Simulation summary

compound & space group & case & theory & remark & result \\
\hline
amorphous oxide with a metal composition of In:Ga:Zn = 1:1:2 & - & O atom (of a hydroxyl; neighbours Zn at 2.08 Å (which has 4 O), Zn at 2.11 Å (4 O), In at 2.13 Å (5 O); H at 0.988 Å; 0.99 Å from the defect) at interstitial H (charge +1; as a hydroxyl; nearest metals Zn at 2.4 Å, Zn at 2.6 Å, Ga at 2.6 Å, In at 2.8 Å and Ga at 2.8 Å) & r2SCAN & such values missed their lab check; a learned potential made the glass & C_Q (e²qQ/h) of ¹⁷O -4.81 MHz; EFG tensor asymmetry 0.18 \\
amorphous In-Ga-Zn oxide (In:Ga:Zn = 1:4:1) & - & O atom (bonded to 1 In and 2 Ga; 2.98 Å from the defect) at interstitial H (charge -1; as a hydroxyl; nearest metals Zn at 2.3 Å, Ga at 2.3 Å, In at 2.5 Å, Ga at 2.8 Å and Ga at 3.0 Å) & LAK on r2SCAN geometries & such values missed their lab check; a learned potential made the glass; metals trap two of the electrons, and in HSE06 such forms are almost never as stable as charge +1 & C_Q (e²qQ/h) of ¹⁷O 4.60 MHz \\
F interstitial in low-density amorphous InGaZnO$_4$ (5.24 g/cm³) & - & at a site where it rests at charge -1 as a fluoride ion, with F bonded to Zn at 1.96 Å, Zn at 2.01 Å, Fermi level at the conduction band minimum, against ½F2 & HSE06 & a learned potential made the glass; not checked against measurements; one site in one model & formation energy in charge state -1 -3.56 eV \\
S/Cu(111) at a coverage of 1.5 atoms/nm² & - & recoil ejection of CuS from the surface, kick along the outward normal to the group CuS as a whole with ligands that it shared with its neighbours, which has 9 Cu-Cu and 2 S-Cu bonds to the surface and whose Cu lies 1.60 Å below the highest atom, 0.66 nm² cell at 0 K & RPBE on r2SCAN geometries & the same calculation in r2SCAN missed its lab check on differences between elements' cohesive energies & neutral CuS removal energy at frozen geometry 4.62 eV \\
Nb self-diffusion along the Σ3 (111)[1-10] symmetric tilt grain boundary in bcc Nb & - & - & RPBE & the same calculation in r2SCAN missed its lab check; the interface's composition is only metastable; a lower structure of the clean boundary exists & E$_m$(V_Nb) along [1-10] 0.23 eV; E$_m$(V_Nb) along [11-2] 0.23 eV; Nb self-interstitial migration energy along [1-10] 1.08 eV; Nb self-interstitial migration energy along [11-2] 1.08 eV \\
Ga$_2$O$_3$ & C2/m & β-gallia-type structure, axes b < c < a, β = 104°, in uniaxial strain normal to (010), lateral lattice held & r2SCAN & - & minimum acoustic wave modulus ρv_min² (6% strain in tension) 2.1 GPa \\
gas-phase addition Nb((CH$_3$)$_3$CN)(N(CH$_3$)$_2$)3 + BH$_3$ → NbH(BH$_2$NC(CH$_3$)$_3$)(N(CH$_3$)$_2$)3 & - & - & ωB97X-D3(BJ) & a species has a lower, rearranged form & Δ$_r$S(298 K, 1 bar) -175.2 J/(mol K); zero-point vibrational energy contribution to the heat of reaction 18.5 kJ/mol \\
zinc blende AlP & - & Ir$_{\mathrm{Al}}$ & DD-RSH-CAM & - & maximum stable charge state 2 e; lowest charge state that is stable -1 e \\
interstitial F in amorphous Ga-Zn oxide (Ga:Zn = 2:1) & - & at a site where it rests at charge -1 as a fluoride ion, with F bonded to Ga at 1.92 Å, Zn at 2.09 Å, Fermi level at the conduction band minimum, against ½F2 & DD-PBE0 & a learned potential made the glass; not checked against measurements; one site in one model & formation energy in charge state -1 -4.36 eV \\
WO$_3$ & P2$_1$/c & Zn$_{\mathrm{W}}$ & HSE06 & a charge may not be stable; the host's gap is unsure; set by a bond between the host's own atoms, which hardly bind the guest & (+1/+2) double donor level above the valence band 0.01 eV; (+1/+2) double donor level below the conduction band 3.16 eV \\
reaction (Cp)* → cyclo[CCHCHCHCH]* + H* on Ni-terminated δ-Ni2Si(100) (axes b < a < c) precovered with 15.3 Si per nm² & - & 1.05 nm² cell & r2SCAN+rVV10//rev-vdW-DF2 & not checked against measurements; the surface itself rearranges & Δ$_r$E for separately adsorbed species -0.11 eV \\
tetragonal (P42/nmc) Hf$_{0.5}$Zr$_{0.5}$O$_2$ co-doped with 6.25 at.% Ba and 6.25 at.% W (cation basis) & - & stress-free, one quasi-random Hf14Zr14Ba2W2O64 cell & HSE06 & not checked against measurements; the tetragonal cell is distorted, and is tetragonal only on average & calculated VBM–CBM gap (counting any defect levels) 4.42 eV \\
the reaction MoF6* → MoF5* + F* on Si-terminated tetragonal MoSi2(112) precovered with 14.5 F per nm² & - & 1.24 nm² cell & optB88-vdW//rev-vdW-DF2 & the same calculation in rev-vdW-DF2 missed its lab check on clean surfaces' barriers; the surface itself rearranges; the layer rearranges into a lower form than its reference; an adsorbed state may be short-lived; it may split as it lands; the layer has a lower arrangement that the search missed; counts from the reactant's rearranged layer; the top may be too high, as its layer is in a higher form than the reactant's; may include a further rebuilding of the surface; no saddle was found on the path & peak energy of the proposed pathway relative to the adsorbed products at infinite separation 0.57 eV \\
amorphous GaZnO_x (Ga/Zn = 1/1) & - & Ga atom (bonded to 4 O; 3.45 Å from the defect) at an O vacancy (charge +2; the missing O was bonded to 1 Ga and 2 Zn; nearest metals Zn at 2.5 Å, Zn at 2.5 Å, Ga at 2.8 Å, Ga at 3.1 Å and Ga at 3.4 Å) & r2SCAN & not checked against measurements; a learned potential made the glass; includes a lasting rearrangement of the glass; without the cell's charged background, about 0.2 eV higher per unit of positive charge; with the core hole its sign may differ & initial-state Ga 1s binding energy relative to the average for gallium in the defect-free film 0.14 eV; defect-induced initial-state shift in the Ga 1s binding energy of the same atom 0.05 eV \\
NbP & I4$_1$md & freestanding 1.09-nm-thick (112)-oriented thin film, 10 atomic layers, unlike faces with the top one Nb-terminated, with 3.4 H atoms/nm² adsorbed in an ordered layer on the top face & r2SCAN & magnetic here, unlike the bulk, perhaps spuriously; functionals differ widely on its moments & maximum magnetic moment per atomic site 0.27 Bohr magnetons; lowest signed atom-resolved magnetic moment (positive along the largest moment) -0.01 Bohr magnetons; summed site magnetic moments Σm_i per 21-atom cell 0.36 Bohr magnetons \\
CH$_3$OH(ads) → CH$_2$OH(ads) + H(ads) on Ru(0001) at an O precoverage of 5.9 nm⁻² & - & 1.02 nm² cell & harmonic transition-state theory on optB88-vdW//rev-vdW-DF2 & the same calculation in rev-vdW-DF2 missed its lab check on clean surfaces' barriers; the barrier may be too high, as the path starts above the reactants' lowest state; any barrier to entering the layer is left out & log10(s$_r$) at 300 °C, with s$_r$ the reactive sticking coefficient without blocking by the layer -4.4 \\
reaction Rh(EtCp)(CO)2* → Rh(cyclo[C(CHCH3)CHCHCHCH])(CO)2* + H* on Rh(111) precovered with 7.6 CO per nm² & - & 1.57 nm² cell & RPBE//rev-vdW-DF2 & any barrier to entering the layer is left out & E$_a$,app (from the gas-phase reactant) 1.51 eV \\
gold interstitial in amorphous Al$_2$O$_3$ & - & mean over cells' lowest sites & r2SCAN & not checked against measurements; a learned potential made the glass & (+1/+3) transition level above the valence band 0.17 eV; (-1/+1) transition level above the valence band 2.25 eV \\
amorphous InGaO_x (In/Ga = 1/5) & - & O atom (bonded to 1 In and 2 Ga; to 3 Ga without the defect; 2.69 Å from the defect) at an O vacancy holding one H (charge -1; as H on metal; the missing O was bonded to 1 In and 2 Ga; nearest metals In at 1.9 Å, Ga at 2.0 Å, Ga at 2.8 Å, Ga at 3.5 Å and Ga at 3.6 Å) & LAK on r2SCAN geometries & such values missed their lab check; a learned potential made the glass; it may ionize in a larger cell; metals trap two of the electrons, and in HSE06 such forms are almost never as stable as charge +1; the sign means little, as η is near 1 & C_Q (e²qQ/h) of ¹⁷O -4.93 MHz \\
amorphous In-Zn oxide (In:Zn = 2:1) & - & O atom (bonded to 3 In and 1 Zn; 2.86 Å from the defect) at an O vacancy (charge +2; the missing O was bonded to 2 In and 1 Zn; nearest metals Zn at 1.5 Å, In at 2.1 Å, Zn at 2.7 Å, In at 2.9 Å and Zn at 3.1 Å) & r2SCAN & not checked against measurements; a learned potential made the glass; without the cell's charged background, about 0.2 eV higher per unit of positive charge; with the core hole its sign may differ & initial-state O 1s binding energy relative to the average for oxygen in the defect-free film -0.41 eV; defect-induced initial-state shift in the O 1s binding energy of the same atom -0.06 eV \\
(2×1)-reconstructed Si$_{0.5}$Ge$_{0.5}$(100) surface with every dimer atom capped by a single Cl & - & one impact of a neutral 25 eV Xe atom, incident along the normal, aimed at a point 0.1 Å from the highest Si atom, on a line that passes 0.64 Å from Cl 1.9 Å above the top and 0.10 Å from Si at the top, slab at 0 K & r2SCAN molecular dynamics & one trajectory, not a mean & total kinetic energy of the atoms remaining at the end of the 691 fs trajectory 3.99 eV; change in potential energy ΔU at the end of the trajectory, t = 691 fs 9.88 eV; dissipated energy E$_{diss}$ from damping that mimics the surrounding solid (end of run, 691 fs) 9.23 eV \\
a C dangling bond (backed by three C) near the interface of SiO2 on diamond(111) & - & 0.7 Å into the diamond from interface 2, total charge 0, reaction: C• + H2 → C-H + H & RPBE + transition-state theory with a kT/h prefactor & one path at one site in one model; not checked against measurements & log10(k$_{forward}$ [s⁻¹]), ZPE included, at 125 °C 7.7; log10(k$_{forward}$ [s⁻¹]), ZPE included, at 400 °C 10.1; log10 k_−1 (k_−1 in s⁻¹, reverse step, ZPE-corrected) at 125 °C 9.0; log10 k_−1 (k_−1 in s⁻¹, reverse step, ZPE-corrected) at 400 °C 10.8 \\
single Si adatom on the Mo(100) surface & - & - & PBEsol & - & shortest distance to an Mo atom at the transition state of the lowest-barrier hop 2.39 Å; adatom height at the transition state of the easiest hop, relative to the clean surface's outermost atom 0.94 Å; QTAIM (Bader) charge at the saddle point of the lowest-barrier hop -0.30 e; size of the adatom's Hirshfeld spin moment at the activated state of the easiest hop 0.00 Bohr magnetons \\
GaAlAs$_2$ (space group P-4m2) in which Si replaces 3.12% of the Al atoms (3.4×10²⁰ cm⁻³) & - & ordered alloy, periodic array of neutral dopants, at the undoped r2SCAN lattice, no spin-orbit coupling & r2SCAN & the same calculation in HSE06 missed its lab check; the sampled k-points may miss some valleys & Fermi energy measured from the top of the valence band 1.780 eV; blue shift of the absorption edge 0.287 eV; m*$_{opt}$ (electrons) 0.278 m₀; bare plasma frequency ω$_p$ 1.30 eV \\
adsorbed AlBr$_2$Cl on the Al-terminated ZrAl$_3$(110) slab in the D0₂₃ structure & - & - & optB88-vdW//rev-vdW-DF2 & the same calculation in rev-vdW-DF2 missed its lab check on binding energies & G$_{ads}$ (harmonic), 10 Pa, 200 °C -0.96 eV; G$_{ads}$ (harmonic), 10 Pa, 300 °C -0.70 eV; G$_{ads}$ (harmonic), 10 Pa, 400 °C -0.44 eV \\
H$_3$PO$_4$-mediated hydrolytic cleavage of the Si–Si bond of the silicon model cluster SiH(OH)$_2$-SiH$_3$ in water & - & 3 further explicit waters, etchant at 1 mol/L, direct path with no adduct & ωB97M-V/SMD//B3LYP-D4 & this method missed its lab check & activation free energy at 25 °C (largest rise from the reactants or any earlier minimum) 102.3 kJ/mol; log10 of the Eyring rate constant per bond (s⁻¹) at 25 °C and 1 M etchant -5.1; decimal logarithm of the second-order Eyring rate coefficient per bond in dm³ mol⁻¹ s⁻¹ at 25 °C and infinite dilution -5.1 \\
tetragonal rutile SnO$_2$ & - & Os$_{\mathrm{Sn}}$, charge +1, spin 3/2, about D2h symmetry, nucleus: O with 3 Sn at 2.05 to 2.08 Å, 3.79 Å from the atom with the most spin, mean of 4 alike & HSE06 & - & integrated p spin density inside the atomic PAW sphere 0.010 electrons \\
gaseous TaO(OH)(OtBu)2 & - & name: bis(tert-butoxo)(hydroxo)oxotantalum & G0W0@ωB97X-D3(BJ)//ωB97X-D3(BJ) & not checked against measurements & binding energy of occupied level 19 counted down from the HOMO, degenerate levels counted once 26.1 eV; binding energy of occupied level 20 counted down from the HOMO, degenerate levels counted once 30.4 eV \\
α-Al$_2$O$_3$ & - & (Zn$_{\mathrm{Al}}$ + La$_{\mathrm{Al}}$) complex, charge 0, spin 1/2, about C1 symmetry, nucleus: Al with 6 O at 1.80 to 1.98 Å, 1.97 Å from the atom with the most spin & HSE06 & the isotropic part lacks core polarization & ²⁷Al principal hyperfine constant A$_{ii}$ (smallest in magnitude) -13.2 MHz; ²⁷Al principal hyperfine constant A$_{ii}$ (middle in magnitude) -14.7 MHz; largest-magnitude principal value of the ²⁷Al hyperfine tensor -15.5 MHz \\
a single Ni adatom at an A step (with a square microfacet) of Os(0001) & - & - & r2SCAN+rVV10 & this method missed its lab check on barriers & step-edge diffusion barrier (hopping along the step's foot) 0.985 eV; step-edge crossing barrier for a downward hop, referenced to the adatom at the upper edge 0.550 eV \\
4H-SiC & - & (Sc$_{\mathrm{Si}}$ + F$_{\mathrm{C}}$) complex, 4H polytype, charge +1, spin 1/2, on the hexagonal site of C and the quasi-cubic site of Si, about Cs symmetry, nucleus: Si with 3 C at 1.85 to 1.86 Å, with the most spin & HSE06 & - & local spin population from Voronoi analysis 0.434 electrons; s-projected spin magnetization within the atom's PAW sphere 0.025 electrons; integrated p spin density inside the atomic PAW sphere 0.175 electrons; d-orbital spin population in the atom's PAW sphere 0.007 electrons \\
Ti(N(CH3)2)3Cp adsorbed on Si-terminated C54-TiSi2(111) precovered with 2.8 (Cp) per nm² & - & 1.82 nm² cell & r2SCAN+rVV10//rev-vdW-DF2 & the same calculation in rev-vdW-DF2 missed its lab check on clean surfaces & ΔE$_f$ (reference: Ti(N(CH$_3$)$_2$)3Cp gas) -0.76 eV \\